Simulation summary

amorphous InGaZnO4 of low density (5.24 g/cm³), O atom (bonded to 1 Ga and 3 Zn; 3.51 Å from the defect) at interstitial H (charge +1; as a hydroxyl; nearest metals In at 2.6 Å, Zn at 2.7 Å, Zn at 2.7 Å, Zn at 2.7 Å and Ga at 3.3 Å) by r²SCAN (remark: not checked against measurements; a learned potential made the glass; without the cell's charged background, about 0.2 eV higher per unit of positive charge; with the core hole its sign may differ) → initial-state O 1s core-level shift (CLS) from the mean O binding energy in the defect-free film 0.24 eV, O 1s binding energy shift without final-state effects, relative to the same atom in the absence of the defect 0.23 eV